Simulation summary

When the EuIrSn2 (001) surface [Cmcm] (film thickness 7.5 Å) is calculated with GGA-PBEsol, the magnetic moment is 1.73 μB per atom.
We ran PET-OMat-S (machine-learned potential) on Fe2TlSe2 [I4/mmm] and found that its volume is 20.9 Å³ per atom.
We ran PET-OMAD-S (machine-learned potential) on the CdZn4Se4Te (100) surface [I-4m2] (film thickness 8.2 Å) and found that its surface energy is 0.34 J/m².
When Ta2TiNb3Mo10 [Amm2] is calculated with MACE-MPA-0 (machine-learned potential), the shear modulus (Hill average) is 79.53 GPa, the Young's modulus (Hill average) is 217.0 GPa, the highest zone-centre vibration of the computed cell is 259.7 cm⁻¹, the energy of mixing from TaNb2Mo5 and TaTi2Mo5 in the I4/mmm structure is -2.946 meV/atom, the Poisson's ratio (Hill average) is 0.364 and the longitudinal speed of sound in a polycrystal is 5.990 km/s.
We ran r2SCAN-L on Ta substituting for Mn in MnAl12 [Im-3] (1 in 4) and found that its substitution energy is 0.58 eV.
When the point defect Cl_S (2-fold site) in KAsS3 [P1] (substituted fraction x = 1/18) is calculated with HSE, the substitution energy is 0.18 eV.
When the neutral point defect F_i in Li4Mg2SiGe [Cmm2] (32-atom supercell, referenced to the pure elements) is calculated with PBEsol+D3 (remark: doubtful: it includes the strain energy of another functional's geometry), the formation energy is -3.68 eV.
When the point defect P_Sb in a sheet of GeSbTe3 (substituted fraction x = 1/8) is calculated with GGA-PBEsol, the density of states within about 0.4 eV of the Fermi level is 0.454 states/eV per atom.
We ran LDA on the neutral point defect V_Rh in Ba3Rh2BiO9 [P-3m1] (30-atom supercell, referenced to the pure elements) (remark: doubtful: it includes the strain energy of another functional's geometry) and found that its formation energy is 4.47 eV.
We ran r2SCAN+SOC on the ScTiSnN (10-10) surface [P6_3mc] (film thickness 13.7 Å) (remark: doubtful: it includes the strain energy of another functional's geometry) and found that its surface energy is 1.91 J/m².
When the point defect As_Se in LiHSe [Cc] (substituted fraction x = 1/24) is calculated with HSE (remark: doubtful: the result may have an error that comes from the set-up or the analysis), the largest spin moment on one atom is 0.101 μB.
We ran mTASK on the TiNb3CN3 (11-20) surface [R3m] (film thickness 7.7 Å) and found that its density of states within about 0.2 eV of the Fermi level is 0.295 states/eV per atom.
When the NaBeP (11-20) surface [P6_3/mmc] (film thickness 9.2 Å) is calculated with HSE, the surface energy is 1.00 J/m².
When the ZrCuSn (11-20) surface [P-6m2] (film thickness 8.8 Å) is calculated with SCAN+rVV10, the density of states within about 0.2 eV of the Fermi level is 0.548 states/eV per atom.
When ScGaAl2N4 [Pm] is calculated with GGA-PBEsol, the bulk modulus is 179 GPa.
When AgCo3IrAl3 [P4mm] is calculated with r²SCAN, the volume is 13.5 Å³ per atom.